First-principles data

We ran hybrid DFT (HSE06) on Rb2NaRhCl6 in P-3m1 and found that its theoretical smallest valence-to-conduction band gap at the same k-point is 3.660 eV.

We ran optB88-vdW on RbTlAu2I4 in I222 and found that its theoretical smallest valence-to-conduction band gap at the same k-point is 2.891 eV.